Compound, Symmetry, System, measured, Theory, Work function [eV]
Ru3Al(11-20) surface, "P6_3/mmc, #194", -, -, r2SCAN, 4.38
Ti2Os4SnSi(312) surface, "P4/mmm, #123", -, -, r2SCAN, 4.18
B2 TiRe(310) surface, -, -, -, r2SCAN, 3.78
tetragonal Cr2B(112) surface, -, spin polarisation off, Cr2B (phase not stated): work function 2.58 eV (298 K), r2SCAN, 4.03
PdThOTe, P4/nmm, (001) surface, -, r2SCAN, 4.34
TiTa3S6, P63/mcm, (0001) surface, -, r²SCAN+rVV10, 3.08
SrCe2O4(130) surface, "Cmcm, #63", -, -, r2SCAN, 2.15
VRu6Ir2(010) surface, "Cmcm, #63", -, -, r2SCAN, 4.79
LaPd3Si(211) surface, "P4/nmm, #129", -, -, r2SCAN, 3.67
HfCoSi(210) surface, "Pnma, #62", -, -, r2SCAN, 4.37
Ta2Nb3C4(31-2) surface, "C2/m, #12", -, -, r2SCAN, 3.68
Y3Ge4(114) surface, "Cmcm, #63", -, -, r²SCAN+rVV10, 3.63
BaIr4Bi12(310) surface, "Im-3, #204", -, -, r2SCAN, 4.17
TaRh2Pt, P4/mmm, (212) surface, -, r2SCAN, 4.69
Sc4SiTe3(121) surface, "P2/c, #13", -, -, r2SCAN, 3.50
PtAlSi(100) surface, "P4_2/mmc, #131", -, -, r2SCAN, 4.88
Hf7N(10-12) surface, "P6_3/mmc, #194", -, -, PBEsol, 3.86
IrB2H(100) surface, "P2/c, #13", -, -, r2SCAN, 5.05
BaRh2P4(111) surface, "Fddd, #70", -, -, r2SCAN, 3.16
MgRh3B(111) surface, "Pm-3m, #221", -, -, r²SCAN+rVV10, 5.03
L10 CoNi(101) surface, -, -, -, r2SCAN, 5.00
Hf2ReZn(111) surface, "Fm-3m, #225", -, -, PBEsol, 3.70
YNiSn3, Cmmm, "(101) surface, no spin", -, r2SCAN, 3.93
Nb6CuTe, Pm-3, (111) surface, -, r2SCAN, 3.62